## TaZn3 (P4/mmm), Cu substituting for Zn (next to 4 Ta and 8 Zn), 1 in 24
HISS results
density of states within about 0.4 eV of the Fermi level: 0.192 states/eV per atom

## PbTi2SnO6 (Amm2), neutral H interstitial, 30-atom cell, from the pure elements
N12 results
remark: doubtful: it includes the strain energy of another functional's geometry
defect formation energy: 1.05 eV